DFT results

Task: estimate the r2SCAN with spin-orbit coupling, by independent particles and with the shift to HSE06's gap result for Sr₃YSbTe₃ [P4/mmm] (gap: HSE06, wavelength: 589, thickness: 500).
Answer: spread of the onset of absorption between polarisations with spin-orbit coupling 1.40 eV, limiting solar efficiency of a film 500 nm thick with spin-orbit coupling 13.1 % and electronic permittivity by independent particles with spin-orbit coupling 8.68